Calculations on the (001) facet of MoW$_{2}$Si$_{6}$ (space group Immm) (14.5-Å-thick slab) with SevenNet-0 (machine-learned potential) yield a surface formation energy of 1.9 J/m^2.
Calculations on the (110) surface of CrAu4 (space group I4/m) (13.9 Å film) with LDA (remark: doubtful: it includes the strain energy of another functional's geometry) yield a surface formation energy of 1.6 J/m^2.
With PBEsol, we obtain for the (001) surface of bcc Fe (space group Im-3m) (14.2 Å film) (remark: doubtful: it includes the strain energy of another functional's geometry) a surface formation energy of 3.0 J/m^2. Experimentally, Fe (δ, Im-3m) has a mean surface energy of 2.08 J/m² (at the melting point).
Calculations on the (001) facet of rock-salt AgCl (space group Fm$\bar{3}$m) (5.4-Å-thick slab) with SevenNet-l3i5 (machine-learned potential) yield a surface formation energy of 0.1 J/m^2.
Calculations on the (0001) facet of ilmenite-type TiZnO$_{3}$ (space group R$\bar{3}$) (4.6-Å-thick slab) with PW91 (remark: doubtful: it includes the strain energy of another functional's geometry) yield a surface formation energy of 0.6 J/m^2.
With r2SCAN, we obtain for the (11$\bar{2}$0) facet of GaIn$_{2}$Te$_{2}$Se (space group P3m1) (8.4-Å-thick slab) a surface formation energy of 0.2 J/m^2.
With PET-OMat-S (machine-learned potential), we obtain for the (001) facet of SnNa$_{4}$S$_{4}$ (space group P$\bar{4}$2$_{1}$c) (6.9-Å-thick slab) a surface formation energy of 0.3 J/m^2.
Calculations on the (11$\bar{2}$0) facet of ferroelectric NbLiO$_{3}$ (space group R3c) (10.4-Å-thick slab) with MACE-MPA-0+D3(BJ) (machine-learned potential) yield a surface formation energy of 1.3 J/m^2.
With PBEsol, we obtain for the (11$\bar{2}$0) facet of GaInAsBi (space group R3m) (6.7-Å-thick slab) (remark: doubtful: it includes the strain energy of another functional's geometry) a surface formation energy of 0.5 J/m^2.
Calculations on the (11$\bar{2}$0) facet of WC-type MoP (9.6-Å-thick slab) with PET-OMAD-S (machine-learned potential) yield a surface formation energy of 2.5 J/m^2.
Calculations on the (11$\bar{2}$0) facet of EuGe2-type CaSi$_{2}$ (11.6-Å-thick slab) with LDA (remark: doubtful: it includes the strain energy of another functional's geometry) yield a surface formation energy of 1.0 J/m^2.
With PET-OMAD-S (machine-learned potential), we obtain for the (001) facet of alpha-SrSi$_{2}$ (8.1-Å-thick slab) a surface formation energy of 0.8 J/m^2.